DFT (PBE) run on In7As2Sb5 (R3m, rhombohedral) finished: computed electronic gap between occupied and empty levels = 0.000 eV
DFT (PBE) run on scandium vanadium silicide (ScVSi2) (Pmn2_1, orthorhombic), neutral vanadium on the Si site (next to 4 Sc, 2 Si and 3 V), 32-atom cell finished: computed electronic gap between occupied and empty levels = 0.000 eV
DFT (PBE) run on delafossite AgCrO2 (R-3m), Zn substituting for Ag, 1 in 7 (remark: not the ground state) finished: computed electronic gap between occupied and empty levels = 0.101 eV
r2SCAN meta-GGA run on tin silicide (SnSi3) (P-3m1, trigonal), neutral Si on the Sn site (Si_Sn), 32-atom cell finished: computed electronic gap between occupied and empty levels = 0.193 eV
HSE03 run on Mo4SSe7 (Cm, monoclinic), neutral Mo-site vacancy (V_Mo) (site 4 of 4), 24-atom cell (remark: doubtful: the step to a band edge, which was taken from another method's bands, may not hold here) finished: computed electronic gap between occupied and empty levels = 0.000 eV
PBE0 run on rutile TiO2 (P42/mnm), neutral Li interstitial, 24-atom cell finished: computed electronic gap between occupied and empty levels = 0.000 eV
HSE03 run on thallium scandium sulfide (TlScS2) (P6_3/mmc, hexagonal), substitutional Sn impurity at the Sc site (Sn_Sc), under +1% of biaxial strain in the (0001) plane, 1 in 8 finished: computed electronic gap between occupied and empty levels = 0.000 eV
WC run on B3N2P (Cm, monoclinic), neutral N-site vacancy (V_N) (site 3 of 4), 36-atom cell finished: computed electronic gap between occupied and empty levels = 0.000 eV